First-principles data

the reaction CH3OH* → CH3O* + H* on Ru(0001) precovered with 0.6 cymene per nm², 1.59 nm² cell, cymene: p-cymene; harmonic transition-state theory on RPBE//rev-vdW-DF2 (remark: any barrier to entering the layer is left out); log10 of the reaction probability per collision from the gas (300 °C, if the layer doesn't block it) -8.6